Simulation summary

- CaGeC2O6 (R-3), on the lattice of CaSnC2O6: r2SCAN meta-GGA energy at which optical absorption first reaches 10 per micrometre 4.131 eV, reflectance at 589 nm 10.18 %, n(589 nm) 1.937, extinction coefficient k at 589 nm 0.000, n(193 nm) 1.883, extinction coefficient k at 193 nm 0.862
- chalcopyrite silver gallium disulfide: HSE06 hybrid DFT energy at which optical absorption first reaches 10 per micrometre 3.791 eV, reflectance at 589 nm 17.94 %, n(589 nm) 2.469, extinction coefficient k at 589 nm 0.001, n(193 nm) 2.547, extinction coefficient k at 193 nm 1.463 [experimental value: refractive index = 2.4 (chalcopyrite)]
- ordered Hf$_{0.5}$Zr$_{0.5}$I$_{2}$Cl (C2, no. 5), under biaxial strain of +2% in the (001) plane, other dimensions fixed: r2SCAN+D3(BJ) (remark: doubtful) energy at which optical absorption first reaches 10 per micrometre 0.551 eV
- Cs$_{3}$SF (Pm$\bar{3}$m, no. 221), in the Rb$_{3}$SF lattice: r2SCAN meta-GGA energy at which optical absorption first reaches 10 per micrometre 3.483 eV, reflectance at 589 nm 12.29 %, n(589 nm) 2.080, extinction coefficient k at 589 nm 0.000, n(193 nm) 1.467, extinction coefficient k at 193 nm 0.582